Calculated properties

According to Meep, on r²SCAN with the gap of HSE06, luzonite-type InGa$_{3}$N$_{4}$ has an efficiency of one zone of a flat lens at a wavelength of 532 nm of 36.4 %.

According to r2SCAN meta-GGA, Mo1 W3 (space group Fm-3m) has a net transport spin polarization along the majority-spin direction of 0.00 %, a smallest principal value of the plasma frequency tensor of 7.18 eV, a largest principal plasma frequency of 7.18 eV, a resistivity–mean free path product of 8.9 10⁻¹⁶ Ω m², a ρλ along the best axis of 8.9 10⁻¹⁶ Ω m² and a ρλ along the worst axis of 8.9 10⁻¹⁶ Ω m².

At the r²SCANh level, Sr2GaGeP (space group P21/m) shows a formation energy of -0.88 eV/atom.

At the r2SCAN meta-GGA level, TiTaSi (space group Fmmm) shows a line resistivity at 8 nm linewidth and 300 K (square cross-section, r2SCAN) of 23.8 μΩ cm.

According to r²SCAN+rVV10, an Al5 Ta1(11-20) slab (space group P6$_{3}$22) has a work function of 4.24 eV.

According to HSE06 hybrid DFT, Cu2 Hg1 S4 Si1 (space group Pmn2$_{1}$) has a calculated minimum direct energy gap of 1.69 eV, a ρ of 5.14 g/cm³ and an E$_{hull}$ (compound itself excluded from the hull) of -30 meV per atom. As measured, Cu2 Hg1 S4 Si1 (Pmn21) has a density of 5.218 g/cm³ (wurtz-stannite, 300 K, X-ray).

At the the bands' velocities (r²SCAN, with PBEsol's spin-orbit correction) level, rocksalt HfC (spin-orbit: if heavy) shows a bare plasma frequency from the r2SCAN functional, after any correction for spin-orbit effects of 3.38 eV.

According to r²SCANh, Ba4SrO5 (space group I4/m) has a formation energy of -2.79 eV/atom.

According to r²SCAN+rVV10, RbIF4 (space group I4/mcm) has an average volume per atom of 20.4 A^3/atom.

According to r2SCAN meta-GGA, Ag2 Mg1 S1 Se3 Si1 (space group Cm) has an average volume per atom of 24.2 A^3/atom.

According to r²SCAN+U, Mg1 Ni1 O7 P2 (space group C2) has an incompressibility of 140 GPa.

At the r2SCAN meta-GGA level, the (0001) surface of MgVB4 (space group P6/mmm) shows a work function of 3.49 eV.

At the r2SCAN meta-GGA level, Al4 O9 V2 (space group P-3c1) shows an average volume per atom of 9.1 A^3/atom.

According to r2SCAN meta-GGA, Mo1 Ta2 Ti1 (space group Immm) has an incompressibility of 186 GPa.

At the r2SCAN meta-GGA level, Mn3 Sn2 (space group Pnma) shows a G of 54 GPa and a Young's modulus of 129 GPa.

At the r2SCAN meta-GGA level, B20 NiSi shows a formation energy of -0.37 eV/atom. As measured, NiSi (Pnma) has a formation enthalpy of -85.9 kJ/mol, or -0.445 eV/atom.